Computed values

| compound | case | method | remark | result |
|---|---|---|---|---|
| freestanding ZrO2 membrane with (010) faces and 2 cation layers, derived from the polar oIII polymorph (Pca2_1) | polar axis c, with 2 H2O taken up on each face per 27 Å² cell | PBEsol on r2SCAN+rVV10 geometries | the same calculation in r2SCAN+rVV10 missed its lab check | surface energy σ (mean of both faces, relative to the crystal and free H2O at 0 K) -0.14 J m-2 |
| m-HfO2 (-101) slab in vacuum (P21/c, 7 cation layers) | bare | r2SCAN on r2SCAN+rVV10 geometries | not checked against measurements | surface energy σ (mean of both faces) 1.62 J m-2; relative energy with the bulk monoclinic (P21/c) phase set to zero 499.8 meV per cation; unsigned vacuum potential jump ΔV_vac between opposite faces 0.00 eV |
| m-Hf0.5Zr0.5O2 (-111) slab in vacuum (P21/c, 2 cation layers) | Hf and Zr in alternate planes, in-plane lattice relaxed, with areas as cut, bare | r2SCAN+rVV10 | not checked against measurements | surface energy σ (mean of both faces) 1.30 J m-2; relative energy with the bulk monoclinic (P21/c) phase set to zero 894.8 meV per cation; unsigned vacuum potential jump ΔV_vac between opposite faces 0.12 eV |